Computed values

Σ37 (743)[-111] symmetric tilt grain boundary in diamond-cubic Si by r2SCAN meta-GGA (remark: not checked against measurements) -> work of cleaving the perfect crystal on the boundary's planes 3.28 J/m²
Σ5 (001) twist grain boundary in fluorite CoSi2 by r2SCAN meta-GGA (remark: not checked against measurements) -> work of cleaving the perfect crystal on the boundary's planes 5.22 J/m²
the (30-34) twin boundary in WC-type TaN by r2SCAN meta-GGA (remark: not checked against measurements) -> work of cleaving the perfect crystal on the boundary's planes 6.87 J/m²
Σ19 (32-50)[0001] symmetric tilt grain boundary in hcp Ru by r2SCAN meta-GGA (remark: not checked against measurements) -> work of cleaving the perfect crystal on the boundary's planes 7.01 J/m²
symmetric Σ57 (558) tilt boundary about [11̄0] in bcc-Ta by r2SCAN meta-GGA (remark: not checked against measurements) -> work of cleaving the perfect crystal on the boundary's planes 5.89 J/m²
the (11-21)[1-100] symmetric tilt grain boundary in hcp Zr by r2SCAN meta-GGA (remark: not checked against measurements) -> work of cleaving the perfect crystal on the boundary's planes 3.68 J/m²
the Σ19 (532)[-111] symmetric tilt grain boundary in bcc Nb by r2SCAN meta-GGA (remark: not checked against measurements) -> work of cleaving the perfect crystal on the boundary's planes 4.94 J/m²
[12̄10] symmetric tilt grain boundary with (202̄1) boundary plane in hcp Ti by r2SCAN meta-GGA (remark: not checked against measurements) -> work of cleaving the perfect crystal on the boundary's planes 4.17 J/m²
Σ83 (119)[1-10] symmetric tilt grain boundary in diamond-cubic Ge by r2SCAN meta-GGA (remark: not checked against measurements) -> work of cleaving the perfect crystal on the boundary's planes 2.89 J/m²
Σ67 (337)[1-10] symmetric tilt grain boundary in diamond-cubic C by r2SCAN meta-GGA (remark: not checked against measurements) -> work of cleaving the perfect crystal on the boundary's planes 11.58 J/m²
the (401)[010] symmetric tilt grain boundary in rutile SnO2 by r2SCAN meta-GGA (remark: not checked against measurements) -> work of cleaving the perfect crystal on the boundary's planes 3.37 J/m²
the Σ73 (1 1 12)[1-10] symmetric tilt grain boundary in bcc W by r2SCAN meta-GGA (remark: not checked against measurements) -> work of cleaving the perfect crystal on the boundary's planes 8.46 J/m²
symmetric Σ17 (334) [11̄0] tilt grain boundary in face-centered cubic silver by r2SCAN meta-GGA (remark: not checked against measurements) -> work of cleaving the perfect crystal on the boundary's planes 1.96 J/m²
Σ67 (337)[1-10] symmetric tilt grain boundary in rock-salt HfN by r2SCAN meta-GGA (remark: not checked against measurements) -> work of cleaving the perfect crystal on the boundary's planes 4.75 J/m²
(110) twin domain boundary in β-Ga₂O₃ by r2SCAN meta-GGA (remark: not checked against measurements) -> work of cleaving the perfect crystal on the boundary's planes 3.48 J/m²
the (11-24) twin boundary in WC-type WC by r2SCAN meta-GGA (remark: not checked against measurements) -> work of cleaving the perfect crystal on the boundary's planes 9.94 J/m²
(505̄1) twin boundary of WC-structured MoP by r2SCAN meta-GGA (remark: not checked against measurements) -> work of cleaving the perfect crystal on the boundary's planes 5.29 J/m²
[11̄00] symmetric tilt grain boundary with (224̄5) boundary plane in hcp Hf by r2SCAN meta-GGA (remark: not checked against measurements) -> work of cleaving the perfect crystal on the boundary's planes 4.35 J/m²
Σ67 (337) symmetric tilt grain boundary with a [11̄0] tilt axis in fcc aluminum by r2SCAN meta-GGA (remark: not checked against measurements) -> work of cleaving the perfect crystal on the boundary's planes 2.14 J/m²